DFT results

transition-state theory on rev-vdW-DF2//r²SCAN+rVV10 gives the reaction C2H2N3* + H* → triazole at a full inhibitor layer of 1,2,4-triazole (bound by triazole + NH2* → C2H2N3* + NH3; 3.4 per nm²) on non-crystalline Si₃N₄ with 4.3 surface NH₂ and 4.3 surface NH per square nanometer (1.16 nm² cell) (remark: r2SCAN+rVV10 missed its lab check on layers' densities and losses; a higher saddle may lie on the way; its edge-sharing tetrahedra may be unusually reactive; one patch of a glass that a learned potential made; the loss may only thin the layer; the slab has a lower form) a log₁₀ of the net reaction rate per surface site (s⁻¹) at 150 °C, side reactions ignored of -23.2, a log₁₀ of the net reaction rate per surface site (s⁻¹) at 250 °C, side reactions ignored of -15.4, a log₁₀ of the net reaction rate per surface site (s⁻¹) at 350 °C, side reactions ignored of -10.1 and a log₁₀ of the net reaction rate per surface site (s⁻¹) at 450 °C, side reactions ignored of -6.3.